Q: What does r2SCAN+rVV10 give for Sr2CsCl5 [#71]?
A: The avg. Bader vol. (Cs) is 38.6 Å3, the avg. Bader vol. (Sr) is 18.4 Å3 and the avg. Bader vol. (Cl) is 33.7 Å3.

Task: estimate the DFT (r2SCAN) result for CuSr2Ge2 [#12].
Answer: imaginary dielectric function ε2 (interband only) at 0.5 eV 15, imaginary dielectric function ε2 (interband only) at 0.75 eV 7.1, imaginary dielectric function ε2 (interband only) at 1 eV 14, imaginary dielectric function ε2 (interband only) at 1.25 eV 14, imaginary dielectric function ε2 (interband only) at 1.5 eV 12 and imaginary dielectric function ε2 (interband only) at 2 eV 12

Task: estimate the hybrid DFT (HSE06) result for C14H28Co3N6O20P4 [P-1].
Answer: calculated Eg^dir 4.41 eV

Task: estimate the r2SCAN+rVV10 result for Tl5S2Br [#140].
Answer: S-site Vzz 1.80 ×10²¹ V/m², η of the EFG at S 0.16, magnitude of CQ(S) 3.03 MHz, highest S NQR frequency 1.52 MHz, Br-site Vzz 4.65 ×10²¹ V/m² and η of the EFG at Br 0.00